First-principles data

Task: estimate the r²SCAN result for Hf2Mo (space group No. 12).
Answer: average of the 14 shortest interatomic distances from the Hf site 3.154 angstrom